Calculated properties

crystal & system & theory & remark & result \\
\hline
amorphous SiO2 surface with an OH density of 4.1 nm⁻² & etch step (*O)2SiF2 + HF(g) → (*O)SiF3 + *OH (HF breaking the Si-O back bond, with a neighbouring group of the surface as the proton's relay), at a site where one Si atom starts bonded to F at 1.58, F at 1.58, O at 1.59, O at 1.61 Å, 1.45 nm² cell & ωB97M-V//r2SCAN+rVV10 & r2SCAN+rVV10 missed its lab check on barriers; one patch of a glass that a learned potential made; one site of one small amorphous model; the surface is metastable, as it has a lower form & reaction barrier with respect to the adsorbed reactant 2.59 eV; apparent activation barrier relative to the separated reactants 2.02 eV \\
silicon (100) surface in the 2×1 reconstruction with one hydrogen atom at each end of every dimer & etch step (*Si)2(*SiH)SiF + HF(g) + H2O(g) → (*Si)2SiF2 + *SiH2 + H2O(g) (HF breaking the Si-Si dimer bond, with H2O as the proton's relay; biaxially strained by +2%), 1.23 nm² cell & r2SCAN+rVV10 & this method missed its lab check on barriers; a higher saddle may lie on the way; the saddle covers only part of the step & reaction barrier measured from the adsorbed initial state 0.95 eV; transition state energy ETS referenced to the free reactants 0.10 eV; transition-state energy relative to the adsorbed products 2.00 eV \\